Simulation summary

compound & space group & case & theory & mean nearest-neighbor separation [Å] & shortest In–neighbor distance in the first coordination shell [Å] & d$_{max}$ from In to its first coordination shell [Å] \\
\hline
trigonal YScInN$_3$ & P3m1 & +1.6% (10$\bar{1}$0) biaxial strain, out-of-plane dimension fixed & DFT-PBEsol & 2.319 & 2.337 & 2.396 \\